Computed values

Calculations on the V_Si⁰ defect (next to 1 Co and 3 Ni) in Co₂NiSi₆ in P3̄m1 (36-atom cell) with DFT (LDA) yield a DOS within ~0.4 eV of EF of 0.309 states/eV per atom.

Calculations on SnPbZrTiO₆ in Pmm2 with LDA+U (remark: doubtful: it relaxed to a cell whose proportions differ from the given one's by over 8%) yield an atomic volume of 13.2 Å3/atom.

Calculations on the (100) facet of PtGe₂ in Pnnm (14.4 Å film) with PET-OMAD-S (machine-learned potential) yield an E_surf of 1.62 J/m².

With DFT (PBEsol), we obtain for the S_Sb defect (site 1 of 2) in In₃PSb₂ in P3m1 (1 in 8) a DOS within ~0.4 eV of EF of 0.127 states/eV per atom.

Calculations on the V_N⁰ defect (site 2 of 4) in Ge₂SiN₄ in Cc (28-atom cell, from the pure elements) with r2SCAN+D3(BJ) (remark: doubtful: it includes the strain energy of another functional's geometry) yield a formation energy of 3.71 eV.

With LAK, we obtain for the (010) facet of BeCd₄Se₂Te₃ in Cm (4.3 Å film) an electron affinity χ of 3.30 eV.

With HSEsol, we obtain for TiGeO4 in Cmmm a theoretical smallest valence-to-conduction band gap at the same k-point of 2.755 eV.

With DFT (PBE), we obtain for the Ge_Bi defect in BiAl₃O₆ in R3 (1 in 4) a substitution energy E_sub of 0.33 eV.